When a single Ru adatom at a close-packed step of Ir(100) is calculated with RPBE (remark: functionals disagree on its spin), the E(step foot) − E(terrace) is -0.256 eV.